| crystal | space group | theory | result |
|---|---|---|---|
| Na2CdGeSe3Te | Cm | MACE-MPA-0 (machine-learned potential) | volume 29.3 Å³/atom |
| Zr2GaB | R-3m | SevenNet-l3i5 (machine-learned potential) | energy of formation -0.46 eV/atom |
| Ta4V5 intermetallic | P-3m1 | DFT (LDA) | theoretical band gap 0.00 eV |
| LaAg2BiO2Se2 | P4mm | vdW-DF2 | volume 22.3 Å³/atom |